First-principles data

Formula, Space group, System, Functional, Remark, Result
diamond cubic Si, Fd-3m, "Se on Si's site next to a vacancy of Si, net spin 1 μB at charge +1 and 2 μB at charge 0", r2SCAN, the spin is unsure; this method missed its lab check, transition level above valence band (+1/0) 0.32 eV; transition level below conduction band (+1/0) 0.45 eV
N on O's site in amorphous In-Ga oxide (In:Ga = 2:1), -, "at an O site originally bonded to Ga at 1.90 Å, In at 2.03 Å, In at 2.18 Å", HSE06, "a learned potential made the glass; not checked against measurements, and a related check on crystals missed; one site in one model", transition level above valence band (+1/-1) 2.30 eV
a-C:H (36% H) containing one added Al atom, -, mean of per-cell minimum-energy sites, r2SCAN, not checked against measurements; the glass is a bond-switching model; an electronic state is unsure; charge or spin leaves the guest in some cells, transition level above valence band (+1/0) 0.51 eV
ordered GeSe0.75S0.25, P-1, "C interstitial (C_i), ordered phase of the alloy", r²SCAN+rVV10 with HSE06 band edges, a lower state may be missing; a charge may not be stable, transition level above valence band (+2/+1) 0.19 eV; transition level below conduction band (+2/+1) 1.26 eV; transition level above valence band (+1/0) 0.31 eV; transition level below conduction band (+1/0) 1.14 eV; transition level above valence band (0/-1) 0.38 eV; transition level below conduction band (0/-1) 1.08 eV
gallium monoarsenide (GaAs), -, "Cu–vacancy complex (Cu_Ga–V_As), lowest-energy configuration for each charge state", r2SCAN, -, transition level above valence band (+1/-1) 0.26 eV; pressure coefficient of the transition level's height above the valence band (+1/-1) -89 meV/GPa; pressure coefficient of the transition level's depth below the conduction band (+1/-1) 199 meV/GPa
bixbyite yttrium(III) oxide, -, "Cu substituting for Y (Cu_Y), at the 8a Wyckoff position with 6 O nearest neighbours, average distance 2.28 Å", DD-RSH-CAM, less sure for a partly filled d or f shell; the host's gap may be too wide; this method missed its lab check, transition level above valence band (+2/-1) 1.87 eV; transition level below conduction band (+2/-1) 5.21 eV; transition level above valence band (-1/-2) 5.50 eV; transition level below conduction band (-1/-2) 1.58 eV
monoclinic zirconium oxide, P2_1/c, "Rh substituting for Zr (Rh_Zr), lowest-energy configuration for each charge state", r2SCAN, not checked against measurements, transition level above valence band (0/-1) 1.34 eV; pressure coefficient of the transition level's height above the valence band (0/-1) 10 meV/GPa; pressure coefficient of the transition level's depth below the conduction band (0/-1) -9 meV/GPa
vacancy at a Sn site in free-standing monolayer puckered SnS, -, -, r²SCAN+rVV10, one charge is never the lowest in HSE06 (negative U); such values missed their lab check, transition level above valence band (-1/-2) 0.82 eV; transition level below conduction band (-1/-2) 1.05 eV; transition level relative to the vacuum level (-1/-2) -4.13 eV